DFT results

* Hf3C2O [P-3m1], spin-orbit: if heavy: the Boltzmann equation for a metal (r²SCAN, scaled by Ziman's formula, with PBEsol's spin-orbit correction) r2SCAN Ziman electron-phonon resistivity at 77 K, SOC-corrected where applicable 2.27 uOhm cm
* Ba1 Ge1 Rb2 Te4 [No. 198]: HSE06 computed electronic band gap 1.65 eV
* molybdenum dioxydifluoride [No. 63]: G₀W₀@r²SCAN (with r²SCAN's spin-orbit coupling added) minimum vertical band gap from one-shot GW with spin-orbit coupling 6.69 eV, computed offset of the smallest direct gap above the band gap in G0W0 with SOC 1.17 eV
* dilithium tetraborate [No. 110]: r2SCAN formation energy per atom -2.59 eV atom⁻¹; vs lab value: formation enthalpy = -3363.9 kJ/mol, or -2.6819 eV/atom
* O8 Ru3 Sr2 [No. 12]: r2SCAN shear modulus 30 GPa, E-modulus 85 GPa
* Be3 Sb2 Si1 Te2 [No. 115], temperature: 300: r²SCAN+rVV10 κ<sub>L</sub> along the highest-κ direction at room temperature (r2SCAN, BTE) 65.23 W/(m·K), isotopically pure average lattice thermal conductivity at room temperature (r2SCAN, BTE) 79.52 W/(m·K), τ<sub>4ph</sub>⁻¹/τ<sub>tot</sub>⁻¹ for heat-carrying modes (r2SCAN-BTE, T = 300 K) 11.2 %, phonon MFP at 50% of cumulative κ<sub>L</sub> at room temperature from the Boltzmann transport equation with r2SCAN 171.8 nm, aa component of the lattice thermal conductivity tensor at room temperature (BTE with r2SCAN force constants) 65.23 W/(m·K), component of the lattice thermal conductivity tensor along b at room temperature (DFT-r2SCAN, BTE) 65.23 W/(m·K)
* Be1 O8 Si2 Zn3 [No. 146]: r2SCAN formation energy per atom -2.44 eV atom⁻¹
* MgSb2 [I4122], (110) surface: r²SCAN+rVV10 (remark: may be polar) surface energy σ 0.74 J m⁻²